* GeSiN₂O [Cm]: DFT-PBEsol volume 12.9 Å³/atom
* K₂ClBr(1 1 0) surface [P4/mmm], 13.1 Å thick: DFT-PBE mean distance to the nearest neighbour 3.221 Å, distance between the film's outermost nuclei 10.10 Å, shortest distance between two atoms 3.145 Å